SevenNet-0 (machine-learned potential) run on FeInAl2 [I4/mmm] (remark: without LO-TO splitting) finished: ω_max(Γ) = 275 cm⁻¹